DFT results

bare Ru(0001), band of the antisymmetric deformation of CH3 bonded to Si (the lower in wavenumber of 2 such; one mode per cell) at the reacting site after the step SiMe3* → SiMe2* + Me* (earlier: SiMe3(NMe2) dissociates at its bond to NMe2), 1.0 nm² cell by r2SCAN+rVV10 (remark: such values missed their lab check in r2SCAN+rVV10; the product may have lower forms) => harmonic wavenumber 1348 cm-1, harmonic wavenumber with D in place of H 970 cm-1
pristine GaN(10$\bar{1}$0), band of the antisymmetric Ga-N stretch of N bonded to three Ga and Hf (the 2nd highest in wavenumber of 3 such; 2 modes per cell) at the reacting site after the step Hf(NMe2)4 → Hf(NMe2)3* + NMe2*, slab model with a cell area of 1.0 nm² by r2SCAN+rVV10 (remark: the product may have lower forms) => harmonic wavenumber (intensity-weighted mean) 608 cm-1, harmonic wavenumber with D in place of H 607 cm-1
α-cristobalite SiO$_2$(101) surface with 4.9 single silanol groups per nm², band of the O-H stretch of OH bonded to Si (one mode per cell) at the reacting site before the step Si-O-H* + HfCl4 → Si-O-HfCl3* + HCl (earlier: SiCl4 binds at O-H and loses Cl as HCl, then H2O replaces the grafted group's Cl with OH, releasing HCl (three times)), slab model with a cell area of 1.6 nm² by r2SCAN+rVV10 (remark: such values missed their lab check in r2SCAN+rVV10) => harmonic wavenumber 3859 cm-1, anharmonic wavenumber (Morse estimate) 3675 cm-1, harmonic wavenumber with D in place of H 2810 cm-1
hydroxylated (001) face of monoclinic-phase HfO$_2$ with bridge-bonded OH at an areal density of 7.6 nm⁻², band of the O-H stretch of OH bonded to two Hf and Mo (one mode per cell) at the reacting site after the step O-H* + MoO2Cl2 → O-MoO2Cl* + HCl, slab model with a cell area of 1.1 nm² by DFT (PBEsol) (remark: such values missed their lab check in r2SCAN+rVV10; the product may have lower forms) => harmonic wavenumber 3623 cm-1
cubic yttrium(III) oxide, pair made of the H interstitial and the H interstitial (H$_{\mathrm{i}}$–H$_{\mathrm{i}}$), charge 0, C1 symmetry, local vibrational mode: the 2nd highest of 6 by HSE06 at r2SCAN's lattice (remark: the structure may be metastable in r2SCAN) => harmonic wavenumber 1238 cm-1
β-Si$_3$N$_4$(0001) with NH$_2$ and NH coverages of 6.0 and 6.0 nm⁻², band of the bend of NH bonded to two Si (mixed with the antisymmetric Si-N stretch of NH bonded to two Si; the 2nd highest in wavenumber of 3 such; one mode per cell) at the reacting site before the step N-HfCl3* + NH3 → N-HfCl2(NH2)* + HCl (earlier: HfCl4 binds at N-H and loses Cl as HCl), slab model with a cell area of 1.5 nm² by DFT (PBEsol) (remark: such values missed their lab check in r2SCAN+rVV10) => harmonic wavenumber 1120 cm-1
2H-tungsten(IV) selenide, pair made of a Cl-on-Se substitution and an O-on-Se substitution (Cl$_{\mathrm{Se}}$–O$_{\mathrm{Se}}$), 2H polytype, at the measured lattice, charge +1, C3v symmetry, local vibrational mode: the 3rd highest of 4 by DFT (PBEsol) (remark: may lie within the host's longitudinal optical band) => harmonic wavenumber 310 cm-1
germanium, pair made of Sb on a lattice site and Si on a lattice site (Sb$_{\mathrm{Ge}}$–Si$_{\mathrm{Ge}}$), at the measured lattice, charge +1, C3v symmetry, local vibrational mode: the highest of 2, 2-fold degenerate by RPBE => harmonic wavenumber (64-site cell, one k-point) 393 cm-1